An O vacancy defect (Vac_O) in magnesium cadmium oxide (MgCdO2) (R3m) (Wyck. 3a, frac. coords. 0 0 0.89, most defect-favoring growth limit) was studied in r2SCAN with HSE06 band edges (remark: further charges may be stable), where its formation energy with Fermi level at valence band top (charge 0) equals 0.12 eV.
ScMoMn4 (F-43m) was studied in r2SCAN + spin-orbit coupling, where its magnetic anisotropy constant equals 1.00 MJ/m³ and its magnetic anisotropy energy equals 0.14 meV per magnetic atom.
β-CoAl was studied in r2SCAN + spin-orbit coupling, where its magnetic anisotropy constant equals 0.11 MJ/m³ and its magnetic anisotropy energy equals 0.015 meV per magnetic atom.
Within r2SCAN+U, cesium cobalt plutonium oxide (Cs2CoPu3O12) (P-1) is found to have a sizes of spin moments (with spin-orbit coupling, Co) of 2.84 μB and a net spin moment (with spin-orbit coupling) of 8.69 μB per formula unit.
Within r2SCAN+rVV10 with HSE06 band edges, barium titanate (100) (P4mm) on a zinc aluminum selenide (100) (I-4) substrate is found to have a valence offset (film less substrate) of 0.66 eV and a conduction offset (film less substrate) of 0.72 eV.
Within r2SCAN+rVV10, Cs2Au2P2S6 (C2/m) is found to have a field gradient Vzz (Au) of -54.0 ×10²¹ V/m² and a field gradient's asymmetry (Au) of 0.07.
titanium manganese antimonide (Ti4MnSb2) (I4/mcm) was studied in r²SCAN, where its mean spins by Hirshfeld partitioning (Mn) equals 2.27 μB.
Within r²SCAN, intermetallic Fe2Pt (Immm) is found to have a field gradient Vzz (Pt) of 5.64 ×10²¹ V/m² and a field gradient's asymmetry (Pt) of 0.21.
Within r2SCAN with HSE06 band edges, interstitial B (B_i) in zinc-blende BAs (remark: further charges may be stable) is found to have a transition level above valence band (+1/0) of 1.04 eV, a transition level below conduction band (+1/0) of 0.79 eV, a transition level above valence band (0/-1) of 1.23 eV and a transition level below conduction band (0/-1) of 0.60 eV.
Within r2SCAN+rVV10, TmNiSb(110) (F-43m)/cuprous oxide (110) (Pn-3m) is found to have a work of separation of 2.28 J/m² and an interface dipole of 0.03 eV.
yttrium cobalt iron oxide (Y2CoFeO6) (C2/m) was studied in r2SCAN+U, where its bulk over shear modulus equals 2.64, its longitudinal sound speed equals 6.86 km/s, its transverse sound speed equals 3.44 km/s, its mean sound speed equals 3.86 km/s, its Debye temperature equals 520 K and its minimum lattice thermal conductivity equals 1.6 W/(m K).
intermetallic SrHfTaIr2 (I-4m2) was studied in r²SCAN, where its quadrupole coupling size (Hf) equals 2439 MHz and its highest NQR line (Hf) equals 523 MHz.
rubidium manganese rhodium chloride (RbMnRhCl6) (P312) was studied in r2SCAN + spin-orbit coupling, where its orbital moments (spins along c, Mn) equals 0.005 μB and its orbital moments (spins along [1 −1 0], Mn) equals 0.004 μB.
The 193Ir Mössbauer parameters of intermetallic ZrIrPt2 (P4/mmm) was studied in r²SCAN, where its quadrupole splitting (Ir) equals -0.86 mm/s, its field gradient Vzz (Ir) equals -5.57 ×10²¹ V/m² and its field gradient's asymmetry (Ir) equals 0.00.
Y2CoNi3 (R-3m) was studied in r2SCAN + spin-orbit coupling, where its magnetic anisotropy constant equals 0.38 MJ/m³ and its magnetic anisotropy energy equals 0.22 meV per magnetic atom.
Within HSE06 + spin-orbit coupling, holes in LaCuMg2S4 (Cmcm) is found to have a Seebeck coefficient at 300 K (doping 1e+21 per cm³) of 48 μV/K.
Electron transport in lanthanum magnesium arsenide (LaMg3As3) (P6_3/mmc) was studied in r2SCAN + spin-orbit coupling (remark: The undoped crystal's own electrons and holes change the coefficient by 10 μV/K or more up to 10¹⁸ per cm³ at 900 K, and the second set's often at heavier doping and lower temperature too. Those values hang on the gap, and on giving electrons and holes the same relaxation time. r2SCAN usually makes a gap too narrow. HSE06 gives these bands a gap of 1.20 eV), where its highest power factor over relaxation time (300 K) equals 14 ×10¹⁰ W/(m K² s), its highest power factor over relaxation time (600 K) equals 36 ×10¹⁰ W/(m K² s) and its highest power factor over relaxation time (900 K) equals 56 ×10¹⁰ W/(m K² s).
Within r2SCAN+rVV10 shifted to the HSE06 gap, Fe2SeS (P4mm) is found to have a refractive index at 589 nm (across c) of 3.71 and a refractive index at 589 nm (along c) of 2.52.
Within r2SCAN shifted to the HSE06 gap, sodium silver copper fluoride (NaAgCu2F8) (I-4) is found to have a refractive index at 589 nm of 1.04.
Within r2SCAN + spin-orbit coupling, intermetallic Ta2NbFe8Ga (P3m1) is found to have a magnetic anisotropy constant of -1.54 MJ/m³ and a magnetic anisotropy energy of -0.19 meV per magnetic atom.
Within r²SCAN, the 193Ir Mössbauer parameters of cobalt iridium arsenide (CoIrAs6) (C2/m) is found to have a quadrupole splitting (Ir) of -0.60 mm/s, a field gradient Vzz (Ir) of -3.65 ×10²¹ V/m² and a field gradient's asymmetry (Ir) of 0.63.
Within r2SCAN+rVV10, the bismuth(01-12)–1L zirconium diselenide interface is found to have a spacing of 3.187 Å and a change of vacuum level on adding the sheet of 1.088 eV.
intermetallic Y2ScPt4Ga3 (P-4m2) was studied in r²SCAN, where its universal anisotropy index equals 1.9.
Within r2SCAN with HSE06 band edges, a Si vacancy defect (Vac_Si) in Ca4SiN4 (P2_1/c) is found to have a unpaired electrons (charge 0) of 2.